At the DFT (r2SCAN) level, the (101) surface of TiPdSi (Pnma) shows an E_vac − EF of 4.04 eV.

According to DFT (r2SCAN), a (31-2)-oriented Ni7Fe5 surface (C2/m) has an E_vac − EF of 4.90 eV.